Calculated properties

| crystal | space group | case | theory | result |
|---|---|---|---|---|
| Co3Ni3C | P-3m1 | double counting: fixed, bands: r2scan, kelvin: 600 | r2SCAN+DMFT at 600 K with a fixed double counting, paramagnetic | E_g (DMFT, paramagnetic) 0.0 eV; largest screened local moment along one axis from paramagnetic DMFT 0.70 μB; largest single-axis instantaneous local moment from dynamical mean-field theory 1.57 μB |
| Zr2Fe2In | Cmmm | double counting: fixed, bands: r2scan, kelvin: 600 | r2SCAN+DMFT at 600 K with a fixed double counting, paramagnetic | E_g (DMFT, paramagnetic) 0.0 eV; largest screened local moment along one axis from paramagnetic DMFT 0.57 μB; largest single-axis instantaneous local moment from dynamical mean-field theory 1.81 μB |
| MgFe3Ni3P4 | P-6m2 | double counting: fixed, kelvin: 600 | PBEsol+DMFT at 600 K with a fixed double counting, paramagnetic | E_g (DMFT, paramagnetic) 0.0 eV; m*/m_DFT from DMFT 1.70; coefficient of the T-linear electronic heat capacity per formula unit in DMFT 30.2 mJ/(mol K²); largest screened local moment along one axis from paramagnetic DMFT 0.70 μB; largest single-axis instantaneous local moment from dynamical mean-field theory 1.82 μB |
| VMn2 | P-3m1 | double counting: fixed, bands: pbesol, kelvin: 600 | PBEsol+DMFT at 600 K with a fixed double counting, paramagnetic | E_g (DMFT, paramagnetic) 0.0 eV; largest screened local moment along one axis from paramagnetic DMFT 3.10 μB; largest single-axis instantaneous local moment from dynamical mean-field theory 3.42 μB |
| VRuAs | P-62m | double counting: fixed, bands: pbesol, kelvin: 600 | PBEsol+DMFT at 600 K with a fixed double counting, paramagnetic | E_g (DMFT, paramagnetic) 0.0 eV; m*/m_DFT from DMFT 2.54; coefficient of the T-linear electronic heat capacity per formula unit in DMFT 42.6 mJ/(mol K²); largest screened local moment along one axis from paramagnetic DMFT 1.38 μB; largest single-axis instantaneous local moment from dynamical mean-field theory 2.28 μB |
| Hf2MoC3 | P-3m1 | - | r2SCAN+DMFT at 600 K with a fixed double counting, paramagnetic | E_g (DMFT, paramagnetic) 0.0 eV; m*/m_DFT from DMFT 1.07; coefficient of the T-linear electronic heat capacity per formula unit in DMFT 3.3 mJ/(mol K²); largest single-axis instantaneous local moment from dynamical mean-field theory 1.74 μB; largest screened local moment along one axis from paramagnetic DMFT 0.07 μB |
| Zr2CoRh5 | P4/mmm | double counting: fixed, bands: r2scan, kelvin: 600 | r2SCAN+DMFT at 600 K with a fixed double counting, paramagnetic | E_g (DMFT, paramagnetic) 0.0 eV; m*/m_DFT from DMFT 1.33; largest screened local moment along one axis from paramagnetic DMFT 0.57 μB; largest single-axis instantaneous local moment from dynamical mean-field theory 1.56 μB |
| VMnCoGa | F-43m | double counting: fixed, bands: pbesol, kelvin: 600 | PBEsol+DMFT at 600 K with a fixed double counting, paramagnetic | E_g (DMFT, paramagnetic) 0.0 eV; local magnetic moment at long times in dynamical mean-field theory 0.23 μB; largest single-axis instantaneous local moment from dynamical mean-field theory 1.97 μB |
| MnGaSi | P4/nmm | double counting: fixed, bands: pbesol, kelvin: 600 | PBEsol+DMFT at 600 K with a fixed double counting, paramagnetic | E_g (DMFT, paramagnetic) 0.3 eV; largest screened local moment along one axis from paramagnetic DMFT 0.11 μB; largest single-axis instantaneous local moment from dynamical mean-field theory 1.79 μB |
| ZrTiMn2Ge2 | P-62m | double counting: fixed, bands: r2scan, kelvin: 600 | r2SCAN+DMFT at 600 K with a fixed double counting, paramagnetic | E_g (DMFT, paramagnetic) 0.0 eV; local magnetic moment at long times in dynamical mean-field theory 1.73 μB; equal-time local moment from DMFT 2.56 μB |
| Ti7Mn8Sn5 | I4/m | double counting: fixed, bands: r2scan, kelvin: 600 | r2SCAN+DMFT at 600 K with a fixed double counting, paramagnetic | E_g (DMFT, paramagnetic) 0.0 eV; equal-time local moment from DMFT 2.66 μB |
| Ti3MoFe4 | Im-3m | double counting: fixed, bands: pbesol, kelvin: 600 | PBEsol+DMFT at 600 K with a fixed double counting, paramagnetic | E_g (DMFT, paramagnetic) 0.0 eV; m*/m_DFT from DMFT 1.82; coefficient of the T-linear electronic heat capacity per formula unit in DMFT 55.8 mJ/(mol K²); largest screened local moment along one axis from paramagnetic DMFT 0.61 μB; largest single-axis instantaneous local moment from dynamical mean-field theory 1.82 μB |